Simulation summary

[r2SCAN+rVV10 with HSE06 band edges] orthorhombic ZnSb(010)/monoclinic BiS₂(101̄): hole barrier from ZnSb into BiS₂ = 0.64 eV
[r2SCAN with HSE06 band edges] NiSb/GaN(0001̄) stack (remark: this method failed its lab check): n-type barrier height = 1.20 eV, p-type barrier height = 1.95 eV
[r2SCAN+rVV10] orthorhombic SrSn(010)/tetragonal Sr₂TiO₄(110) (remark: this method failed a lab check: work of separation): work of separation = 0.88 J m-2
[r2SCAN+rVV10 with HSE06 band edges] In(101) contact to monolayer MoTe₂ (remark: this method failed a lab check: a barrier's change between two contacts, against spectra): n-type barrier height = 0.373 eV, p-type barrier height = 1.002 eV
[r2SCAN+rVV10] tetragonal Cs₂HgO₂(101)/tetragonal Bi₂O₂Se(103): work of separation = 0.63 J m-2, minimum distance across the interface d_min = 2.17 angstrom, potential step due to the interface dipole = -3.12 eV
[r2SCAN with HSE06 band edges] Nb6C5 on diamond(001) (remark: this method failed its lab check): n-type barrier height = 4.09 eV, p-type barrier height = 1.20 eV
[r2SCAN+rVV10 with HSE06 band edges] hexagonal WSe₂(0001)/monoclinic AlWO₄(201̄): hole barrier from WSe₂ into AlWO₄ = 2.11 eV, electron barrier from AlWO₄ into WSe₂ = 1.19 eV
[r2SCAN with hybrid band edges] a-P₀.₇Lu₀.₃O₂.₂ deposited on GaN (remark: a learned potential made the glass): hole barrier from GaN into P₀.₇Lu₀.₃O₂.₂ = 1.796 eV
[r2SCAN+rVV10 with HSE06 band edges] cubic SrHg(110) on an orthorhombic Al₂TiO₅(010) substrate (remark: this method failed a lab check: a barrier's change between two metals on one substrate): n-type barrier height = 0.42 eV, p-type barrier height = 4.30 eV
[r2SCAN+rVV10] tetragonal Nb₄O₅(100)/L12 CuAu₃(110): work of separation = 3.20 J m-2, minimum distance across the interface d_min = 2.02 angstrom, contact potential difference = -1.09 eV
[r2SCAN] Mg incorporated on Ge or Si sites at the boundary between the Si₀.₅Ge₀.₅ layer and the underlying Si(001), 1.69×10¹⁴ atoms/cm² (remark: the alloy is an ordered stand-in): total energy with the impurity replacing Si in the interior of Si minus that with it at the main interface site = 0.49 eV, energy for Si-site substitution in the sixth atomic plane of Si with respect to the main interfacial site = 0.50 eV, energy change on moving the impurity from the main interface site to a substitutional site in the third atomic layer of Si = 0.44 eV, total energy with the impurity replacing Si in the first atomic layer of Si minus that with it at the main interface site = 0.25 eV, ΔE vs. main interface site (Si site, Si₀.₅Ge₀.₅ atomic layer 1) = 0.21 eV, relative energy (Ge site in the 2nd atomic layer of Si₀.₅Ge₀.₅ vs. main interface site) = 0.09 eV
[r2SCAN with HSE06 band edges] Au/CdSe(0001̄) stack (remark: this method failed a lab check: a barrier's change between two contacts on one III–V crystal; this method failed a lab check: a barrier's change between two nitrides or other such compounds on Si or Ge): n-type barrier height = 0.04 eV, p-type barrier height = 1.38 eV [measured: Au on CdSe: Schottky barrier for electrons = 0.49 eV (298 K, vacuum-cleaved surface, photoresponse)]
[r2SCAN+rVV10 with HSE06 band edges] cubic BaZrO₃(100)/tetragonal SnO(001): hole barrier from BaZrO₃ into SnO = -2.24 eV, electron barrier from SnO into BaZrO₃ = 2.20 eV
[r2SCAN+rVV10] interface between K(110) and HfO₂(110) (polar orthorhombic hafnia structure): interfacial distance = 2.10 angstrom
[r2SCAN+rVV10] hexagonal C(0001)/tetragonal Bi₂O₂Se(112): minimum distance across the interface d_min = 3.29 angstrom, potential step due to the interface dipole = -0.37 eV
[r2SCAN+rVV10 with HSE06 band edges] L12 HfIr₃(110) on a defect chalcopyrite ZnIn₂Se₄(100) substrate (remark: this method failed a lab check: a barrier's change between two metals on one substrate): n-type barrier height = 0.13 eV, p-type barrier height = 1.68 eV